{"compound": "Pt4Co3Nb2", "space_group": "No. 12", "method": "r2SCAN", "elastic stiffness C46 [GPa]": 21.5}
{"compound": "ZnIn2Se4", "space_group": "I-4", "method": "r2SCAN+rVV10", "in-plane electron effective mass m*_ab [m_e]": 0.14, "electron effective mass along [001] [m_e]": 0.18}
{"compound": "LiNa2B5P2O14", "space_group": "No. 11", "method": "r2SCAN", "boron 2p occupation number per atom": 1.1, "centre of gravity of the occupied B 2p states with respect to the top of the valence band [eV]": -5.57, "phosphorus 3p occupation number per atom": 1.1, "centre of gravity of the occupied P 3p states with respect to the top of the valence band [eV]": -5.46, "oxygen 2p occupation number per atom": 5.0, "centre of gravity of the occupied O 2p states with respect to the top of the valence band [eV]": -3.09}
{"compound": "Ga2CuAsS2", "space_group": "No. 119", "method": "r2SCAN", "energy separation ΔE to the next valence band [eV]": 0.00}
{"compound": "MnAg2Au9", "space_group": "P4/mmm", "method": "r2SCAN", "Fermi-level DOS including spin-orbit effects [per eV per atom]": 0.31}
{"compound": "AgMgCa2N", "space_group": "No. 123", "method": "r2SCAN", "real part of the relative permittivity at 633 nm": 3.3, "absorptive part ε_2 of the complex permittivity for 633 nm light": 2.9}
{"compound": "SnSc2MgO6", "space_group": "No. 146", "method": "r2SCAN", "bulk modulus B [GPa]": 172}
{"compound": "dimolybdenum nitride (Mo2N)", "space_group": "No. 25", "method": "r2SCAN", "partial DOS of Mo 4d states at E_F per eV and Mo atom": 0.57, "partial DOS of N 2p states at E_F per eV and N atom": 0.096}